r2SCAN+rVV10 run on C6H8MnN10O2 in Aea2 finished: C11 = 51.0 GPa, C12 = 13.6 GPa, C13 = 36.6 GPa, C22 = 77.9 GPa, C23 = 10.6 GPa, C33 = 40.1 GPa
r2SCAN+rVV10 run on Ca5LaTe6 in C2/m finished: C11 = 79.0 GPa, C12 = 22.6 GPa, C13 = 31.6 GPa, C22 = 79.2 GPa, C23 = 31.7 GPa, C33 = 69.7 GPa
r2SCAN+U run on AlVMoO6 in P42nm finished: C11 = 355 GPa, C12 = 214 GPa, C13 = 176 GPa, C33 = 416 GPa, C44 = 148 GPa, C66 = 233 GPa
DFT-r2SCAN run on YScW2N6 in C2/c finished: C44 = 55.0 GPa, C55 = 58.5 GPa, C66 = 81.7 GPa, C15 = 9.8 GPa, C25 = 0.5 GPa, C35 = 6.2 GPa
DFT-r2SCAN run on LaCu2Ga3 in P6/mmm finished: C11 = 151 GPa, C12 = 66.8 GPa, C13 = 63.8 GPa, C33 = 182 GPa, C44 = 65.1 GPa
r2SCAN+U run on LaMnSbO6 in P312 finished: C11 = 272 GPa, C12 = 128 GPa, C13 = 99.2 GPa, C33 = 189 GPa, C44 = 59.9 GPa, C15 = 25.3 GPa
DFT-r2SCAN run on Y3GaS2 in Immm finished: C11 = 141 GPa, C12 = 22.7 GPa, C13 = 75.5 GPa, C22 = 192 GPa, C23 = 24.9 GPa, C33 = 148 GPa
r2SCAN+rVV10 run on La4IrSeS2 in P2/m finished: C11 = 102 GPa, C12 = 50.9 GPa, C13 = 51.7 GPa, C22 = 135 GPa, C23 = 61.4 GPa, C33 = 112 GPa
r2SCAN+U run on V6O7F5 in P1 finished: C24 = -24.9 GPa, C25 = -5.2 GPa, C26 = -6.2 GPa, C34 = -19.6 GPa, C35 = -10.1 GPa, C36 = -8.9 GPa
DFT-r2SCAN run on Zr3Pd4P3 in Pnma finished: C11 = 260 GPa, C12 = 146 GPa, C13 = 115 GPa, C22 = 261 GPa, C23 = 146 GPa, C33 = 273 GPa
r2SCAN+rVV10 run on beta-Hg(IO3)2 finished: C46 = 1.1 GPa
DFT-r2SCAN run on Sr3SiO5 in I4/mcm finished: C11 = 150 GPa, C12 = 49.7 GPa, C13 = 73.4 GPa, C33 = 174 GPa, C44 = 71.2 GPa, C66 = 55.4 GPa